crystal & system & theory & remark & Cu 2p3/2 core-level binding energy (CLBE, Fermi-level reference, aligned to one measured peak) [eV] & Cu 2p3/2 CLS relative to the substrate component [eV] \\
\hline
bare Cu(100) & surface Cu atom (bonded to H and 8 Cu, and to Si of the adsorbate; 0.1 Å above the adsorbate-free surface's top heavy atom; Cu-Cu 2.45 to 2.68 Å, Cu-adsorbate Si 2.41 Å) beside reacted SiH4 (split into SiH2 (on Cu) and 2 × H (on Cu)), coverage 0.99 per nm² & PBEsol ΔSCF on r²SCAN+rVV10 geometries & its lab check passed, but had no case like this; other products may be lower & 932.95 & 0.14 \\